First-principles data

r2SCAN meta-GGA run on Ag5AuZn4 [C2/m] finished: field gradient Vzz (Au) = 11.6 ×10²¹ V/m², field gradient's asymmetry (Au) = 0.45, quadrupole coupling size (Au) = 153 MHz, highest NQR line (Au) = 79.0 MHz